Computed values

Task: estimate the RPBE + transition-state theory with r2SCAN vibrations result for Pd₂Si (No. 189) (0.2 at.% excess Pd) (remark: the same calculation in r2SCAN missed its lab check on diffusion in compounds; the crystal distorts easily, so it may depend on the cell; a lower path may exist).
Answer: Ea of Si net-transport diffusivity (not tracer) at 300 °C, ∥ c 0.38 eV

Task: estimate the RPBE + transition-state theory with r2SCAN vibrations result for TiSi₂ (No. 63) (0.2 at.% excess Ti) (remark: the same calculation in r2SCAN missed its lab check on diffusion in compounds; leaves out a mechanism that could be faster; a lower path may exist).
Answer: Ea of Si net-transport diffusivity (not tracer) at 300 °C, ∥ c 0.30 eV, log₁₀ of the c-axis Si diffusivity for net mass transport (not the tracer diffusivity) in cm²/s at 100 °C -8.9, log₁₀ of the c-axis Si diffusivity for net mass transport (not the tracer diffusivity) in cm²/s at 300 °C -7.3 and log₁₀ of the c-axis Si diffusivity for net mass transport (not the tracer diffusivity) in cm²/s at 400 °C -6.9

Task: estimate the r2SCAN + transition-state theory with r2SCAN vibrations result for Zr₂Si (No. 140) (0.2 at.% excess Zr) (remark: this method missed its lab check on diffusion in compounds; a lower path may exist).
Answer: Ea of Si net-transport diffusivity (not tracer) at 300 °C, ∥ c 1.95 eV, log₁₀ of the c-axis Si diffusivity for net mass transport (not the tracer diffusivity) in cm²/s at 100 °C -29.3, log₁₀ of the c-axis Si diffusivity for net mass transport (not the tracer diffusivity) in cm²/s at 300 °C -20.0, log₁₀ of the c-axis Si diffusivity for net mass transport (not the tracer diffusivity) in cm²/s at 400 °C -17.5, D0 of Si for net transport (not tracer), ∥ c 0.001 cm²/s and activation volume ΔV* of the net-transport diffusion coefficient of Si along c (not the tracer coefficient) 0.49 atomic volumes